Compound; Space group; Case; experimental value; Method; Result
In8Te2Se5S; -; sheet; -; DFT (PBEsol); "cell parameter a 4.044 Å; lattice parameter b 13.95 Å; mean nearest-neighbour distance 2.638 Å; thickness excluding van der Waals radii 5.679 Å"
tetragonal Ti2Mo2CN; I-4m2, tetragonal; pressurized to 6 GPa; -; DFT (r2SCAN); "cell parameter a 4.224 Å; c-axis length 8.263 Å; theoretical density 7.066 g cm⁻³; mean nearest-neighbour distance 2.013 Å; shortest center-to-vertex distance in the Ti coordination polyhedron 2.037 Å; longest Ti bond length in the first coordination shell 2.112 Å"
monoclinic HfTiO4; Pc, monoclinic; -; HfTiO4 (Pbcn): density = 7.21 g/cm³; DFT (PBE); "cell parameter a 4.976 Å; lattice parameter b 4.984 Å; c-axis length 5.367 Å; theoretical density 7.292 g cm⁻³; mean nearest-neighbour distance 1.924 Å; cell angle beta (conventional cell) 96.62 degrees"
tetragonal TiGeO4; P-4m2, tetragonal; pressurized to 4 GPa; -; DFT (PBE); "cell parameter a 3.310 Å; c-axis length 5.425 Å; theoretical density 5.155 g cm⁻³; mean nearest-neighbour distance 1.859 Å; shortest center-to-vertex distance in the Ge coordination polyhedron 1.857 Å; longest Ge bond length in the first coordination shell 1.857 Å"
tetragonal Mn3Ni9Ga4; P4/mmm, tetragonal; ε_biax = -0.8% in the (001) plane; -; DFT (PBE); "cell parameter a 5.328 Å; c-axis length 6.762 Å; theoretical density 8.407 g cm⁻³; mean nearest-neighbour distance 2.520 Å; shortest center-to-vertex distance in the Ga coordination polyhedron 2.519 Å; longest Ga bond length in the first coordination shell 2.664 Å"
hexagonal MoHf2C3; P63mc, hexagonal; ε_[11-20] = +1.5%, uniaxial; -; DFT (PBEsol); "cell parameter a 3.545 Å; c-axis length 15.56 Å; theoretical density 9.466 g cm⁻³; mean nearest-neighbour distance 2.054 Å; shortest center-to-vertex distance in the Hf coordination polyhedron 2.119 Å; longest Hf bond length in the first coordination shell 2.298 Å"
Ga2Al2SnO8; C2/m; -; -; DFT (PBEsol); "cell parameter a 11.88 Å; lattice parameter b 3.039 Å; c-axis length 9.513 Å; theoretical density 5.102 g cm⁻³; mean nearest-neighbour distance 1.871 Å; cell angle beta (conventional cell) 123.4 degrees"
orthorhombic AuCuSn8; C222, orthorhombic; ε_[010] = +0.8%, uniaxial; -; DFT (PBE); "cell parameter a 6.532 Å; lattice parameter b 11.92 Å; c-axis length 6.562 Å; theoretical density 7.864 g cm⁻³; mean nearest-neighbour distance 2.824 Å; shortest center-to-vertex distance in the Sn coordination polyhedron 2.813 Å"